Calculations on LuScFe<sub>3</sub>Co [P2<sub>1</sub>3] with DFT-r2SCAN yield a V/N of 15 A^3/atom. Calculations on Sn3As2 [R-3m] with DFT-r2SCAN yield a net magnetic moment μ of 0.0 Bohr magnetons per atom.